Calculated properties

PET-OMAD-S (machine-learned potential) run on TaP(110) surface (I41md, No. 109), d_slab = 7.0 Å finished: surface energy = 2.6 J/m²
PET-OMAD-S (machine-learned potential) run on GaAlAsBi(11-20) surface (R3m, No. 160), d_slab = 4.3 Å finished: surface energy = 0.4 J/m²
PBE run on Pd2GeSi(010) surface (Pmc21, No. 26), d_slab = 6.2 Å finished: electronic density of states near the Fermi level (within about 0.2 eV) = 0.465 states/eV per atom
PBE run on GeSi3O8 (C2) finished: calculated widest gap in the density of states around EF = 5.117 eV, calculated E_gap (HOMO-LUMO) = 5.117 eV